Relaxed structures from a DFT study of these cases:
- a C vacancy with 2 N in place of 2 Si beside it near the interface of SiO2 on the polar faces of 4H-SiC
- a C vacancy near the interface of SiO2 on the polar faces of 4H-SiC

They can include metastable forms and reference structures, such as a clean host or a free molecule. Learned potentials proposed many of the starting structures, and made any amorphous part.

A periodic cell (C90H8N2O63Si118, charge -1, net moment 1 μB), relaxed in r2SCAN:
281
Lattice="11.0972 0 0 -0.4268 11.089 0 -0.8096 0.6209 25.9901" pbc="T T T"
C 4.07 4.616 0.511
C 3.181 7.608 0.63
C 7.977 1.026 0.747
C 4.949 1.617 0.659
C 0.986 5.284 0.735
C 6.169 6.844 0.704
C 8.287 9.015 0.699
C 10.866 0.099 0.768
C 1.902 2.365 0.771
C 10.031 3.035 0.791
C 7.048 3.873 0.784
C 9.199 6.052 0.821
C 0.199 8.274 0.81
C 5.32 9.801 0.789
C 2.333 10.545 0.769
Si 3.641 2.879 1.25
Si 2.767 5.835 1.183
Si 5.751 5.11 1.302
Si 4.891 8.069 1.339
Si 7.049 10.306 1.284
Si 1.475 0.645 1.394
Si 6.612 2.159 1.362
Si 0.623 3.563 1.397
Si 8.754 4.301 1.4
Si -0.209 6.57 1.445
Si 7.868 7.306 1.355
Si 1.911 8.802 1.356
Si 9.997 9.486 1.382
Si 4.05 11.026 1.377
Si 9.649 1.351 1.508
C 2.768 5.825 3.138
C 6.612 2.133 3.247
C 3.639 2.878 3.179
C 5.745 5.092 3.202
C 7.895 7.303 3.235
C 4.895 8.056 3.222
C 1.926 8.789 3.244
C 7.053 10.296 3.201
C 1.49 0.652 3.274
C 9.621 1.374 3.342
C 0.64 3.593 3.273
C 8.755 4.337 3.272
C -0.2 6.557 3.297
C 10.019 9.506 3.264
C 4.055 11.019 3.255
Si 2.363 4.106 3.844
Si 4.468 6.324 3.835
Si 6.612 8.553 3.847
Si 6.19 0.413 3.882
Si 3.207 1.159 3.882
Si 0.232 1.88 3.938
Si 8.312 2.614 3.913
Si 5.328 3.367 3.863
Si 10.466 4.828 3.905
Si 7.457 5.578 3.864
Si 1.518 7.057 3.871
Si 9.601 7.789 3.899
Si 3.628 9.291 3.884
Si 0.639 10.011 3.897
Si 8.747 10.736 3.912
C 7.463 5.578 5.749
C 4.475 6.327 5.733
C 6.614 8.546 5.739
C 6.192 0.399 5.774
C 3.214 1.149 5.792
C 0.228 1.882 5.808
C 8.305 2.611 5.794
C 5.331 3.359 5.762
C 2.371 4.104 5.76
C 10.469 4.835 5.777
C 1.52 7.062 5.769
C 9.607 7.793 5.778
C 3.635 9.288 5.781
C 0.646 10.016 5.791
C 8.748 10.74 5.786
Si 1.506 0.654 6.435
Si 9.601 1.383 6.408
Si 6.589 2.115 6.433
Si 3.642 2.868 6.431
Si 0.662 3.615 6.405
Si 8.751 4.345 6.386
Si 5.749 5.094 6.372
Si 2.79 5.827 6.406
Si -0.194 6.566 6.391
Si 7.887 7.308 6.38
Si 4.914 8.046 6.389
Si 1.935 8.793 6.42
Si 10.032 9.519 6.417
Si 7.041 10.257 6.414
Si 4.073 11.003 6.431
C 8.759 4.343 8.242
C 5.743 5.091 8.239
C 7.889 7.311 8.248
C 1.512 0.661 8.328
C 9.604 1.389 8.258
C 6.567 2.093 8.341
C 3.642 2.849 8.347
C 0.666 3.624 8.278
C 2.791 5.826 8.303
C -0.184 6.578 8.262
C 4.92 8.038 8.278
C 1.942 8.805 8.32
C 10.039 9.528 8.291
C 7.044 10.258 8.282
C 4.087 10.976 8.347
Si 10.053 3.098 8.872
Si 7.019 3.842 8.851
Si 4.072 4.584 8.947
Si 1.078 5.343 8.933
Si 9.188 6.095 8.851
Si 6.196 6.795 8.913
Si 3.224 7.556 8.933
Si 0.226 8.303 8.923
Si 8.325 9.031 8.925
Si -0.65 11.264 8.932
Si 7.907 0.895 8.974
Si 1.919 2.403 8.964
Si 5.382 9.734 8.957
Si 2.384 10.538 8.966
Si 4.864 1.576 9.057
C 7.055 4.019 10.629
C 10.067 3.095 10.729
C 9.217 6.118 10.694
N 5.516 9.61 10.715
C 7.984 0.805 10.764
C 1.086 5.357 10.837
C 6.192 6.796 10.806
C 3.251 7.583 10.83
C 0.255 8.331 10.804
C 8.34 9.008 10.807
C -0.628 11.274 10.812
N 4.497 1.409 10.924
C 1.902 2.437 10.866
C 4.08 4.558 10.854
C 2.494 10.591 10.908
Si 8.759 4.347 11.146
Si -0.22 6.585 11.414
Si 7.917 7.28 11.402
Si 4.975 8.082 11.428
Si 10.032 9.549 11.408
Si 7.044 10.286 11.397
Si 1.448 0.727 11.452
Si 9.531 1.429 11.464
Si 0.596 3.643 11.488
Si 5.807 5.052 11.457
Si 2.802 5.839 11.476
Si 1.958 8.819 11.453
Si 3.593 2.884 11.568
C 3.611 11.328 11.582
C 8.738 4.348 12.867
C 3.947 11.111 13.098
C 1.448 0.708 13.29
C 5.819 5.111 13.334
C -0.277 6.56 13.304
C 7.905 7.291 13.293
C 1.866 8.822 13.303
C 10.005 9.58 13.276
C 6.988 10.3 13.282
C 9.569 1.476 13.442
C 0.567 3.657 13.439
C 2.793 5.889 13.374
C 4.924 8.12 13.359
C 3.584 2.952 13.491
C 6.635 2.225 13.732
Si 7.652 5.462 13.841
Si 6.148 0.522 13.861
Si 3.126 1.206 13.947
Si 8.303 2.885 13.921
Si 10.187 4.82 13.887
Si 4.563 6.356 13.927
Si 1.418 7.097 13.898
Si 9.594 7.835 13.855
Si 6.663 8.568 13.943
Si 0.592 10.069 13.898
Si 8.691 10.81 13.915
Si 0.19 1.905 14.006
Si 3.548 9.278 13.951
Si 5.378 3.428 14.064
Si 2.252 4.228 14.066
C 8.763 4.485 15.192
H 1.25 7.183 15.338
O 9.54 7.974 15.489
O 0.646 10.229 15.549
O 5.399 11.28 15.478
O 2.968 0.987 15.57
O 4.751 6.325 15.571
O 6.973 8.567 15.583
O 3.343 9.02 15.594
O 8.691 10.534 15.554
O 0.437 1.694 15.668
O 5.335 3.77 15.696
O 2.026 4.519 15.691
Si 8.462 9.021 16.12
Si 1.524 0.566 16.216
H 8.762 4.576 16.274
Si 5.122 5.093 16.57
Si 6.119 0.642 16.999
H 10.331 1.719 17.042
Si 3.064 8.309 17.048
Si 2.346 5.236 17.117
O 2.326 6.854 17.071
O 7.352 1.683 17.197
O 3.842 4.809 17.523
O 4.814 1.365 17.672
O 6.242 5.432 17.687
O 8.709 8.949 17.696
O 1.619 0.474 17.825
O 4.505 8.152 17.76
O 6.044 10.357 17.808
O 9.919 1.493 17.889
O 2.124 9.204 18.02
Si 8.486 2.092 18.282
O 1.448 4.639 18.332
O 8.601 3.718 18.441
O 8.888 6.436 18.646
Si 5.543 9.044 18.606
Si 8.354 7.949 18.909
Si 1.466 10.372 18.918
Si 4.554 2.195 19.04
O 6.745 8.061 19.066
O 3.007 2.645 19.185
O 5.526 3.448 19.241
Si 5.863 5.03 19.249
Si 8.656 5.017 19.413
Si 1.884 3.714 19.607
O 0.057 10.003 19.616
O 8.085 1.411 19.708
H 4.813 5.848 19.846
O 4.804 9.563 19.938
O 7.215 5.176 20.138
O 4.951 1.185 20.236
O 0.556 2.954 20.151
O 9.067 8.513 20.238
O 2.472 10.713 20.166
O 9.8 4.801 20.531
Si 4.039 10.791 20.63
Si 10.076 9.653 20.769
O 2.43 4.63 20.864
Si 8.634 1.132 21.197
Si -0.52 3.556 21.218
O 9.199 10.934 21.236
O 9.521 2.422 21.65
O 1.057 6.68 21.75
O -0.241 9.009 22.044
O 7.339 0.925 22.174
Si 1.636 5.216 22.158
O 4.505 10.693 22.183
O 0.377 4.194 22.438
Si 0.2 7.631 22.744
Si 5.621 11.512 23.041
O 9.98 6.783 23.207
O 2.511 5.453 23.507
O 5.233 1.547 23.844
O 1.155 7.919 24.029
O 8.848 4.449 24.11
O 4.134 3.684 24.238
O 9.78 2.023 24.312
O 5.067 5.98 24.308
O 3.946 8.177 24.273
O 6.688 8.223 24.291
O 2.402 10.11 24.346
O 8.718 10.369 24.337
O 6.168 10.622 24.264
O 0.013 11.225 24.343
O 2.634 1.575 24.382
Si 9.609 5.865 24.479
Si 3.672 5.154 24.608
Si 4.093 2.188 24.765
Si 5.325 7.497 24.828
Si 2.449 8.552 24.77
Si 7.322 9.659 24.832
Si 1.512 11.31 24.919
Si 9.644 11.618 24.892
Si 8.816 3.109 25.054
O 7.466 2.122 25.335
O -0.073 5.654 25.291
O 8.57 6.753 25.362
H 1.012 2.996 25.666
H 6.27 4.478 25.679
H -0.626 8.847 25.704
H 4.48 10.438 25.686

A periodic cell (C90H8N2O63Si118, charge -2), relaxed in r2SCAN:
281
Lattice="11.0972 0 0 -0.4268 11.089 0 -0.8096 0.6209 25.9901" pbc="T T T"
C 4.07 4.617 0.51
C 3.18 7.609 0.63
C 7.977 1.027 0.746
C 4.95 1.618 0.657
C 0.986 5.286 0.735
C 6.169 6.845 0.703
C 8.287 9.016 0.698
C 10.866 0.1 0.767
C 1.902 2.366 0.77
C 10.032 3.037 0.79
C 7.049 3.874 0.782
C 9.199 6.053 0.819
C 0.198 8.275 0.808
C 5.32 9.802 0.787
C 2.333 10.546 0.769
Si 2.766 5.836 1.188
Si 3.641 2.88 1.254
Si 5.751 5.111 1.306
Si 4.891 8.071 1.342
Si 7.049 10.307 1.288
Si 1.476 0.647 1.398
Si 6.614 2.16 1.365
Si 0.623 3.564 1.4
Si 8.754 4.303 1.403
Si -0.209 6.571 1.448
Si 7.868 7.307 1.357
Si 1.91 8.804 1.359
Si 9.998 9.486 1.386
Si 4.051 11.027 1.379
Si 9.649 1.353 1.51
C 2.768 5.826 3.136
C 6.612 2.135 3.245
C 3.639 2.88 3.177
C 5.744 5.093 3.2
C 7.895 7.304 3.233
C 4.895 8.058 3.22
C 1.926 8.791 3.243
C 7.053 10.297 3.2
C 1.49 0.653 3.273
C 9.621 1.375 3.34
C 0.64 3.594 3.272
C 8.755 4.338 3.27
C -0.201 6.558 3.296
C 10.019 9.507 3.263
C 4.055 11.02 3.254
Si 2.363 4.107 3.849
Si 4.467 6.326 3.839
Si 6.191 0.415 3.887
Si 3.208 1.16 3.887
Si 0.231 1.881 3.942
Si 8.312 2.615 3.918
Si 5.329 3.367 3.869
Si 10.466 4.829 3.91
Si 7.457 5.579 3.869
Si 1.517 7.059 3.875
Si 9.6 7.789 3.904
Si 6.612 8.553 3.851
Si 3.628 9.293 3.889
Si 0.639 10.012 3.901
Si 8.747 10.737 3.916
C 7.462 5.578 5.747
C 4.473 6.33 5.728
C 6.614 8.545 5.738
C 6.193 0.4 5.771
C 3.214 1.151 5.79
C 0.228 1.883 5.807
C 8.306 2.612 5.792
C 5.332 3.359 5.76
C 2.371 4.105 5.76
C 10.468 4.837 5.775
C 1.519 7.064 5.768
C 9.606 7.793 5.778
C 3.635 9.29 5.78
C 0.646 10.018 5.79
C 8.748 10.741 5.785
Si 1.507 0.656 6.44
Si 9.6 1.385 6.415
Si 6.593 2.116 6.447
Si 3.645 2.869 6.437
Si 0.66 3.616 6.411
Si 8.749 4.343 6.397
Si 5.747 5.094 6.38
Si 2.791 5.83 6.41
Si -0.196 6.566 6.398
Si 7.885 7.305 6.388
Si 4.914 8.046 6.395
Si 1.935 8.794 6.424
Si 10.03 9.519 6.422
Si 7.04 10.257 6.419
Si 4.075 11.006 6.436
C 8.76 4.34 8.24
C 5.735 5.094 8.23
C 1.512 0.663 8.327
C 9.604 1.389 8.258
C 6.576 2.1 8.334
C 3.644 2.85 8.347
C 0.666 3.625 8.278
C 2.789 5.829 8.301
C -0.186 6.58 8.263
C 7.888 7.308 8.251
C 4.921 8.041 8.278
C 1.942 8.808 8.319
C 10.038 9.528 8.292
C 7.045 10.256 8.28
C 4.089 10.983 8.346
Si 10.045 3.1 8.878
Si 7.014 3.858 8.903
Si 4.076 4.588 8.948
Si 1.077 5.344 8.934
Si 9.183 6.085 8.863
Si 6.195 6.788 8.926
Si 3.225 7.559 8.934
Si 0.225 8.304 8.925
Si 8.323 9.027 8.931
Si -0.653 11.266 8.937
Si 7.905 0.894 8.987
Si 1.922 2.405 8.966
Si 5.384 9.739 8.96
Si 2.388 10.543 8.966
Si 4.883 1.585 9.061
C 7.032 3.986 10.639
C 10.058 3.095 10.731
C 9.224 6.11 10.699
N 5.516 9.624 10.713
C 8.002 0.771 10.762
C 4.082 4.57 10.849
C 1.087 5.359 10.835
C 6.179 6.816 10.815
C 3.251 7.59 10.828
C 0.259 8.333 10.803
C 8.344 8.989 10.809
C -0.621 11.272 10.813
N 4.501 1.411 10.923
C 1.906 2.44 10.865
C 2.498 10.593 10.905
Si 8.696 4.33 11.129
Si 1.452 0.729 11.449
Si 5.846 5.039 11.421
Si -0.224 6.583 11.408
Si 7.916 7.266 11.396
Si 4.979 8.092 11.424
Si 1.96 8.822 11.449
Si 10.032 9.547 11.404
Si 7.059 10.277 11.388
Si 9.522 1.426 11.455
Si 0.587 3.643 11.48
Si 2.807 5.84 11.468
Si 3.606 2.894 11.557
C 3.615 11.332 11.577
C 8.744 4.348 12.859
C 3.952 11.112 13.1
C 1.454 0.71 13.29
C 5.826 5.111 13.326
C -0.271 6.56 13.302
C 7.909 7.287 13.294
C 1.872 8.824 13.3
C 10.009 9.579 13.275
C 6.996 10.293 13.281
C 9.574 1.474 13.44
C 0.572 3.657 13.436
C 2.797 5.891 13.369
C 4.927 8.122 13.36
C 3.591 2.954 13.483
C 6.645 2.215 13.763
Si 7.655 5.456 13.833
Si 9.598 7.831 13.85
Si 6.157 0.516 13.854
Si 3.134 1.209 13.939
Si 8.309 2.885 13.912
Si 10.188 4.82 13.877
Si 4.572 6.352 13.913
Si 1.423 7.096 13.89
Si 6.669 8.564 13.938
Si 3.554 9.281 13.945
Si 0.596 10.069 13.892
Si 8.695 10.81 13.909
Si 0.191 1.907 13.998
Si 5.389 3.43 14.052
Si 2.259 4.227 14.053
C 8.774 4.485 15.188
H 1.259 7.184 15.331
O 9.547 7.974 15.488
O 0.654 10.229 15.547
O 5.4 11.258 15.477
O 2.973 0.996 15.568
O 4.744 6.329 15.567
O 6.977 8.563 15.585
O 3.344 9.023 15.595
O 8.696 10.534 15.553
O 0.436 1.694 15.668
O 5.33 3.77 15.692
O 2.038 4.516 15.687
Si 8.467 9.02 16.11
Si 1.528 0.569 16.204
H 8.778 4.578 16.271
Si 5.123 5.095 16.557
Si 6.119 0.637 16.987
H 10.331 1.703 17.027
Si 3.065 8.307 17.039
Si 2.353 5.235 17.107
O 2.326 6.853 17.077
O 7.351 1.678 17.198
O 3.849 4.813 17.526
O 4.816 1.366 17.666
O 6.244 5.432 17.68
O 8.712 8.949 17.691
O 1.625 0.474 17.819
O 4.504 8.151 17.763
O 6.042 10.361 17.818
O 9.923 1.496 17.883
O 2.126 9.198 18.021
Si 8.489 2.089 18.273
O 1.455 4.638 18.326
O 8.6 3.714 18.444
O 8.891 6.435 18.646
Si 5.544 9.043 18.603
Si 8.356 7.95 18.9
Si 1.47 10.374 18.908
Si 4.559 2.194 19.032
O 6.747 8.061 19.065
O 3.01 2.641 19.189
O 5.524 3.449 19.246
Si 5.86 5.032 19.238
Si 8.652 5.016 19.409
Si 1.888 3.714 19.6
O 0.062 10.008 19.615
O 8.092 1.409 19.704
H 4.814 5.851 19.84
O 4.808 9.556 19.943
O 0.558 2.958 20.147
O 7.211 5.179 20.133
O 4.958 1.183 20.229
O 9.07 8.513 20.231
O 2.476 10.714 20.16
O 9.795 4.801 20.532
Si 4.043 10.79 20.623
Si 10.079 9.652 20.762
O 2.431 4.629 20.862
Si 8.637 1.131 21.192
Si -0.519 3.556 21.212
O 9.201 10.931 21.236
O 9.526 2.419 21.647
O 1.057 6.679 21.749
O -0.24 9.006 22.04
O 7.341 0.927 22.17
Si 1.638 5.214 22.155
O 4.505 10.698 22.18
O 0.378 4.194 22.434
Si 0.202 7.63 22.742
Si 5.622 11.516 23.038
O 9.981 6.783 23.205
O 2.512 5.451 23.505
O 5.234 1.55 23.84
O 1.158 7.919 24.026
O 8.85 4.449 24.107
O 4.135 3.685 24.236
O 9.781 2.024 24.311
O 5.065 5.983 24.305
O 3.945 8.179 24.272
O 6.686 8.227 24.289
O 2.398 10.11 24.344
O 8.717 10.371 24.335
O 6.17 10.624 24.259
O 0.014 11.229 24.341
O 2.637 1.574 24.379
Si 9.609 5.866 24.479
Si 3.672 5.155 24.611
Si 4.095 2.189 24.767
Si 5.324 7.499 24.83
Si 2.449 8.553 24.772
Si 7.322 9.662 24.834
Si 1.512 11.311 24.921
Si 9.645 11.619 24.894
Si 8.818 3.11 25.056
O 7.467 2.124 25.333
O -0.073 5.658 25.289
O 8.567 6.752 25.358
H 1.012 2.998 25.666
H 6.27 4.48 25.678
H -0.626 8.849 25.703
H 4.48 10.44 25.684

A periodic cell (C90H8N2O63Si118, charge +3, net moment 1 μB), relaxed in r2SCAN:
281
Lattice="11.0972 0 0 -0.4268 11.089 0 -0.8096 0.6209 25.9901" pbc="T T T"
C 4.051 4.629 0.511
C 3.161 7.623 0.631
C 4.925 1.628 0.659
C 0.963 5.298 0.736
C 6.146 6.859 0.712
C 8.264 9.027 0.71
C 10.84 0.112 0.77
C 7.951 1.037 0.75
C 1.877 2.379 0.773
C 10.002 3.046 0.795
C 7.022 3.885 0.793
C 9.175 6.064 0.826
C 0.175 8.287 0.817
C 5.295 9.812 0.797
C 2.309 10.558 0.769
Si 3.62 2.894 1.232
Si 2.747 5.851 1.165
Si 5.726 5.126 1.294
Si 4.866 8.08 1.334
Si 1.889 8.816 1.342
Si 7.024 10.319 1.273
Si 1.449 0.657 1.379
Si 6.585 2.17 1.353
Si 0.594 3.575 1.384
Si 8.729 4.312 1.392
Si -0.233 6.582 1.439
Si 7.842 7.319 1.351
Si 9.972 9.499 1.375
Si 4.025 11.039 1.365
Si 9.624 1.362 1.5
C 2.746 5.843 3.14
C 3.614 2.896 3.179
C 5.721 5.107 3.213
C 7.866 7.316 3.248
C 4.869 8.07 3.236
C 1.9 8.804 3.246
C 7.023 10.309 3.212
C 1.46 0.664 3.273
C 6.586 2.147 3.257
C 0.609 3.604 3.278
C 8.726 4.35 3.28
C -0.227 6.567 3.304
C 9.991 9.519 3.271
C 4.028 11.034 3.261
C 9.592 1.384 3.352
Si 5.305 3.384 3.847
Si 2.332 4.125 3.814
Si 4.444 6.338 3.829
Si 6.583 8.569 3.84
Si 6.162 0.428 3.87
Si 3.176 1.176 3.853
Si 0.204 1.888 3.924
Si 8.287 2.627 3.899
Si 10.435 4.839 3.894
Si 7.431 5.59 3.854
Si 1.492 7.072 3.851
Si 9.574 7.8 3.885
Si 3.6 9.307 3.87
Si 0.611 10.022 3.878
Si 8.715 10.745 3.903
C 2.333 4.129 5.74
C 6.16 0.42 5.797
C 3.177 1.175 5.776
C 0.197 1.885 5.821
C 8.285 2.624 5.809
C 5.312 3.377 5.776
C 10.431 4.843 5.794
C 7.439 5.591 5.766
C 4.456 6.341 5.761
C 1.49 7.078 5.766
C 9.579 7.802 5.78
C 6.583 8.565 5.758
C 3.604 9.312 5.793
C 0.615 10.024 5.791
C 8.71 10.748 5.803
Si 1.483 0.654 6.403
Si 9.572 1.383 6.393
Si 6.575 2.134 6.408
Si 3.602 2.899 6.369
Si 0.634 3.624 6.374
Si 8.715 4.356 6.381
Si 5.736 5.106 6.37
Si 2.757 5.846 6.377
Si -0.221 6.577 6.367
Si 7.861 7.326 6.359
Si 4.882 8.071 6.382
Si 1.903 8.803 6.394
Si 10.001 9.523 6.395
Si 7.002 10.272 6.414
Si 4.025 11.042 6.4
C 7.86 7.329 8.248
C 1.496 0.649 8.337
C 9.574 1.377 8.281
C 3.592 2.914 8.277
C 0.638 3.623 8.266
C 8.721 4.347 8.308
C 5.743 5.101 8.3
C 2.754 5.85 8.287
C -0.212 6.579 8.258
C 4.882 8.079 8.301
C 1.912 8.808 8.327
C 10.003 9.525 8.293
C 6.99 10.276 8.339
C 6.573 2.111 8.382
C 4.023 11.061 8.357
Si 10.045 3.089 8.846
Si 9.164 6.122 8.826
Si 1.902 2.4 8.903
Si 6.998 3.837 8.863
Si 4.024 4.63 8.905
Si 1.052 5.342 8.906
Si 6.168 6.843 8.893
Si 3.189 7.56 8.922
Si 0.191 8.297 8.902
Si 8.286 9.037 8.906
Si 2.363 10.516 8.929
Si -0.658 11.245 8.903
Si 7.897 0.885 8.966
Si 4.826 1.715 8.99
Si 5.268 9.81 8.963
C 10.062 3.048 10.714
C 9.165 6.119 10.68
N 8.064 0.765 10.752
C 1.945 2.366 10.806
C 4.043 4.616 10.811
C 1.055 5.319 10.825
C 6.176 6.834 10.795
C 3.195 7.561 10.836
C 0.203 8.301 10.799
C 8.258 9.037 10.803
C -0.597 11.236 10.795
C 6.959 3.717 10.865
C 5.146 9.887 10.908
N 2.485 10.465 10.897
Si 8.843 4.359 11.127
Si 1.524 0.659 11.413
Si 9.61 1.37 11.426
Si 3.675 2.856 11.377
Si 5.703 5.155 11.441
Si -0.239 6.552 11.412
Si 7.886 7.3 11.408
Si 1.907 8.75 11.449
Si 10.002 9.53 11.405
Si 7 10.317 11.414
Si 0.634 3.593 11.46
Si 2.758 5.83 11.469
Si 4.888 8.064 11.497
C 3.939 10.59 11.608
C 6.723 2.766 11.794
C 8.778 4.38 12.839
C 6.614 2.277 13.067
C 3.993 10.93 13.123
C 1.489 0.648 13.225
C 5.818 5.118 13.282
C -0.273 6.544 13.309
C 7.907 7.285 13.294
C 1.876 8.792 13.292
C 10.009 9.563 13.263
C 7.032 10.322 13.283
C 9.587 1.451 13.402
C 3.623 2.876 13.393
C 0.584 3.617 13.39
C 2.796 5.852 13.369
C 4.927 8.061 13.417
Si 6.129 0.429 13.762
Si 7.655 5.468 13.823
Si 3.177 1.101 13.875
Si 8.467 2.929 13.882
Si 5.307 3.475 13.935
Si 10.242 4.817 13.878
Si 1.428 7.066 13.919
Si 9.602 7.827 13.865
Si 0.607 10.033 13.892
Si 8.734 10.789 13.937
Si 0.263 1.869 13.984
Si 2.262 4.178 14.031
Si 4.553 6.32 13.96
Si 6.668 8.548 13.969
Si 3.549 9.187 14.035
C 8.746 4.428 15.167
O 5.996 0.681 15.355
H 1.258 7.161 15.36
O 3.03 0.89 15.497
O 5.564 3.614 15.541
O 9.546 7.961 15.484
O 0.651 10.207 15.522
O 0.544 1.679 15.594
O 2.01 4.442 15.635
O 4.826 6.155 15.565
O 7.009 8.603 15.581
O 3.326 8.931 15.637
O 8.732 10.546 15.552
Si 8.51 9.039 16.146
Si 1.571 0.533 16.2
H 8.713 4.409 16.253
Si 5.217 4.89 16.523
Si 6.221 0.793 16.992
O 2.459 6.712 17.039
Si 2.414 5.098 17.086
Si 3.064 8.22 17.111
O 7.545 1.7 17.197
O 3.896 4.513 17.356
O 6.307 5.26 17.632
O 5.995 10.381 17.582
O 4.941 1.532 17.66
O 8.817 8.996 17.695
O 4.521 8.152 17.772
O 1.272 11.503 17.797
O 10.029 1.506 17.955
O 2.041 9.071 18.02
O 1.512 4.564 18.305
Si 8.597 2.12 18.368
H -0.316 1.784 18.491
O 8.705 3.749 18.468
Si 5.598 9.092 18.517
O 8.96 6.47 18.624
Si 8.421 7.981 18.9
O 6.807 8.096 18.907
Si 1.487 10.304 18.925
Si 4.582 2.233 19.097
O 3.011 2.601 19.221
Si 5.913 5.052 19.248
O 5.502 3.504 19.392
Si 8.726 5.068 19.43
Si 1.902 3.689 19.637
O 0.065 10.05 19.632
O 8.053 1.456 19.747
H 4.86 5.964 19.683
O 4.964 9.638 19.876
O 0.532 2.951 20.128
O 7.265 5.25 20.108
O 2.551 10.62 20.114
O 4.977 1.172 20.228
O 9.069 8.552 20.244
O 9.844 4.848 20.563
Si 4.101 10.769 20.617
Si 10.084 9.685 20.795
O 2.428 4.635 20.86
Si 8.619 1.154 21.239
Si -0.513 3.574 21.246
O 9.206 10.972 21.238
O 9.511 2.454 21.654
O 1.046 6.684 21.751
O -0.234 9.024 22.052
O 7.334 0.932 22.209
Si 1.643 5.231 22.165
O 4.535 10.654 22.17
O 0.409 4.179 22.449
Si 0.192 7.637 22.749
Si 5.609 11.504 23.058
O 9.967 6.794 23.208
O 2.519 5.474 23.504
O 5.188 1.531 23.83
O 1.143 7.923 24.038
O 8.823 4.465 24.114
O 4.136 3.694 24.244
O 9.743 2.03 24.31
O 5.068 5.989 24.321
O 3.935 8.19 24.277
O 6.68 8.23 24.298
O 2.388 10.127 24.345
O 8.7 10.371 24.342
O 6.146 10.633 24.298
O -0.012 11.236 24.343
O 2.598 1.601 24.388
Si 9.587 5.88 24.478
Si 3.673 5.165 24.603
Si 4.068 2.195 24.753
Si 5.313 7.511 24.824
Si 2.437 8.567 24.761
Si 7.307 9.664 24.836
Si 1.489 11.325 24.908
Si 9.619 11.627 24.885
Si 8.783 3.121 25.047
O 7.43 2.137 25.343
O -0.096 5.657 25.297
O 8.557 6.771 25.372
H 0.987 3.012 25.667
H 6.242 4.491 25.687
H -0.652 8.858 25.71
H 4.455 10.445 25.693
